bixbyite In<sub>2</sub>O<sub>3</sub> in Ia-3, cubic, Zr<sub>In</sub> center, C2 site of the In sublattice, net charge +1; HSE06; on-site IFC of Zr (softest axis): 21.2 eV/Å²; middle eigenvalue of the on-site force-constant matrix of Zr: 23.0 eV/Å²; largest eigenvalue of the on-site force-constant matrix of Zr: 23.2 eV/Å²
monoclinic ZrO2 in P21/c; HSE06; on-site IFC of Zr (softest axis): 21.7 eV/Å²; middle eigenvalue of the on-site force-constant matrix of Zr: 23.5 eV/Å²; largest eigenvalue of the on-site force-constant matrix of Zr: 23.9 eV/Å²
monoclinic Ga<sub>2</sub>O<sub>3</sub>, Zr<sub>Ga</sub> center, octahedral Ga site, +1 charge state; HSE06; on-site IFC of Zr (softest axis): 19.3 eV/Å²; middle eigenvalue of the on-site force-constant matrix of Zr: 25.1 eV/Å²; largest eigenvalue of the on-site force-constant matrix of Zr: 29.3 eV/Å²
beta-Si<sub>3</sub>N<sub>4</sub>, Zr<sub>Si</sub> center, neutral charge state; HSE06 (remark: its small supercell probably lowers the symmetry); on-site IFC of Zr (softest axis): 26.2 eV/Å²; middle eigenvalue of the on-site force-constant matrix of Zr: 33.0 eV/Å²; largest eigenvalue of the on-site force-constant matrix of Zr: 40.2 eV/Å²
GaAs, Zr<sub>Ga</sub> center, in the q = +1 charge state; HSE06 (remark: from a small supercell, whose images affect the defect strongly); on-site IFC of Zr (isotropic): 13.0 eV/Å²
zinc-blende GeSi in F-43m, Zr on Si's site, ordered model, neutral, Zr relaxed off the site; GGA-PBEsol (remark: from a small supercell, whose images affect the defect strongly); on-site IFC of Zr (softest axis): 4.8 eV/Å²; middle eigenvalue of the on-site force-constant matrix of Zr: 14.7 eV/Å²; largest eigenvalue of the on-site force-constant matrix of Zr: 14.7 eV/Å²
3C-SiC in F-43m, Zr on C's site, neutral, Zr relaxed off the site, like an interstitial beside a vacancy; GGA-PBEsol (remark: from a small supercell, whose images affect the defect strongly); on-site IFC of Zr (softest axis): 14.1 eV/Å²; middle eigenvalue of the on-site force-constant matrix of Zr: 30.8 eV/Å²; largest eigenvalue of the on-site force-constant matrix of Zr: 30.8 eV/Å²
AlAs, Zr<sub>Al</sub> center, in the q = +1 charge state; r²SCAN; on-site IFC of Zr (isotropic): 13.1 eV/Å²
GaInZnO<sub>4</sub> in R3m, rhombohedral, Zr<sub>Ga</sub> center, ordered host, defect in charge state +1; GGA-PBEsol (remark: its small supercell probably lowers the symmetry); on-site IFC of Zr (softest axis): 22.4 eV/Å²; middle eigenvalue of the on-site force-constant matrix of Zr: 30.3 eV/Å²; largest eigenvalue of the on-site force-constant matrix of Zr: 30.3 eV/Å²